Simulation summary

rev-vdW-DF2 predicts that Au2LaZn3 [No. 191] (in the unit cell of LaRh2Zn3) has a near-Fermi-level density of states (DOS, window half-width ≈ 0.2 eV) of 0.536 states/eV per atom.
rMS-RPBEl predicts that AuCuRhZn [No. 47] has a near-Fermi-level density of states (DOS, window half-width ≈ 0.2 eV) of 0.561 states/eV per atom and an average Fermi velocity of 4.327 10⁵ m/s.